DFT results

compound & space group & case & expt. & method & remark & result \\
\hline
ScZn$_5$ & P6/mmm & - & - & PBEsol & - & crystallographic density D$_x$ 6.670 g/cm³; mean nearest-neighbor separation 2.598 Å; lattice constant a 5.097 Å; lattice parameter c 4.115 Å; average distance from the Zn site to the atoms in its nearest-neighbour shell 2.536 Å \\
Pb$_5$Sn$_2$Se$_7$ & Immm & 29% unlike-species pairs, Immm ordering & - & r2SCAN & - & crystallographic density D$_x$ 7.500 g/cm³; mean nearest-neighbor separation 3.045 Å; lattice constant a 4.336 Å; unit cell dimension b 6.138 Å; lattice parameter c 30.38 Å \\
BaLi$_2$GeSSe$_3$ & P1 & - & - & HSE06 & - & crystallographic density D$_x$ 4.103 g/cm³; mean nearest-neighbor separation 2.473 Å; lattice constant a 6.366 Å; unit cell dimension b 6.447 Å; lattice parameter c 6.458 Å; mean distance d$_{avg}$ of the 5 nearest atoms from the Li site 2.862 Å \\
geversite (PtSb$_2$) & - & - & density = 10.964 g/cm³ (300 K), a = 6.43 Å (cubic) & r2SCAN & - & crystallographic density D$_x$ 10.60 g/cm³; mean nearest-neighbor separation 2.696 Å; lattice constant a 6.501 Å; mean distance d$_{avg}$ of the 4 nearest atoms from the Sb site 2.724 Å \\
Cu$_3$AgZn$_2$Si$_2$Se$_8$ & C2 & - & - & HSE06 & - & crystallographic density D$_x$ 5.224 g/cm³; mean nearest-neighbor separation 2.363 Å; lattice constant a 7.876 Å; unit cell dimension b 11.44 Å; lattice parameter c 7.884 Å; β (conventional cell) 89.99 degrees \\
C$_{18}$H$_{10}$Br$_2$N$_2$ & P2$_1$/c & - & - & HSE06+D3 & - & crystallographic density D$_x$ 1.961 g/cm³; mean nearest-neighbor separation 1.218 Å; lattice constant a 15.04 Å; unit cell dimension b 5.868 Å; β (conventional cell) 100.2 degrees; average distance from the Br site to the atoms in its nearest-neighbour shell 1.888 Å \\
CaLu$_2$ZrO$_6$ & R3 & - & - & HSE06 & - & crystallographic density D$_x$ 6.977 g/cm³; mean nearest-neighbor separation 2.147 Å; lattice constant a 5.645 Å; lattice parameter c 14.93 Å; mean distance d$_{avg}$ of the 6 nearest atoms from the Lu site 2.249 Å \\
ZnCoSe2 & P-4m2 & - & - & rVV10 & not the ground state & crystallographic density D$_x$ 5.404 g/cm³; mean nearest-neighbor separation 2.499 Å; lattice constant a 3.993 Å; lattice parameter c 5.438 Å; mean distance d$_{avg}$ of the 8 nearest atoms from the Zn site 2.661 Å \\